Compound, Symmetry, Theory, "abs. cross section per particle volume (small sphere in water, 400–700 nm) [μm²/μm³]", "abs. cross section per particle volume (small sphere in water, 700–1350 nm) [μm²/μm³]"
ordered Ta0.5Nb1.5Ni, "Fmm2, #42", r²SCAN, 12, 3.5
La-Pd compound LaPd5, "P6/mmm, #191", r²SCAN, 15, 4.7
ScZrCS, "P6_3mc, #186", r²SCAN, 13, 10
NaHf2Te4, P2/m, r2SCAN+rVV10, 17, 4.9
Ba-Au-Sn compound BaAu2Sn2, "I4/mmm, #139", r²SCAN, 24, 4.7
Ca-Sc-Rh compound CaSc3Rh4, "R-3m, #166", r²SCAN, 25, 5.3
Hf2Sb3Te, Cm, r2SCAN+rVV10, 9.7, 5.0
Hf3Se2, I4/mmm, r2SCAN+rVV10, 13, 6.2
VGaAl, I4/mmm, r²SCAN, 9.9, 5.8
La-Fe-Ru compound La2FeRu3, "R-3m, #166", r²SCAN, 13, 3.3
strontium indium germanide Sr3In4Ge4, "Immm, #71", r²SCAN, 13, 4.0
yttrium ruthenium indium boride Y2Ru5InB2, "P4/mbm, #127", r²SCAN, 15, 5.8
Ca-Mg-Sn compound CaMgSn6, "P4/mmm, #123", r²SCAN, 8.5, 1.3
La3As2S, "Immm, #71", r2SCAN+rVV10, 9.6, 15
Tm-Ni-Al compound TmNiAl, "P-62m, #189", r²SCAN, 15, 7.0
titanium aluminum nitride Ti4AlN2, "Cmcm, #63", r²SCAN, 15, 5.5
Ti-V compound TiV2, "I4/mmm, #139", r²SCAN, 12, 5.6
Ag4Al7, C2/m, r²SCAN, 6.8, 1.9
TlNiAtO6, "P312, #149", r2SCAN+U, 9.4, 3.3
aluminum germanide Al5Ge, "Cmmm, #65", r²SCAN, 2.4, 0.88
TiCr2B2, I4/mmm, r²SCAN, 10, 4.2
La-Ga-Al compound La3Ga2Al, "P4/mmm, #123", r²SCAN, 14, 3.1
ordered Sr0.5Ca0.5AuZn, "P-3m1, #164", r²SCAN, 22, 6.9
BaYPt, P4/nmm, r²SCAN, 24, 6.8
scandium platinum aluminum silicide Sc2Pt2Al3Si, "Cm, #8", r²SCAN, 15, 4.6
V-Cr-Mn compound VCr2Mn, "F-43m, #216", r²SCAN, 9.5, 3.6
Ca-Mg-Cu compound CaMg3Cu2, "P6/mmm, #191", r²SCAN, 26, 2.6
dicalcium ruthenate (Ca2RuO4), "I4/mmm, #139", r²SCAN, 6.5, 16
EuPt4In, F-43m, r²SCAN, 13, 5.2
Sc-Rh-In compound Sc3Rh2In, "P4/mmm, #123", r²SCAN, 18, 7.2
Ag-Al compound AgAl, "P-6m2, #187", r²SCAN, 8.1, 3.2
Rh18Zn11B8, P4/mbm, r²SCAN, 18, 6.2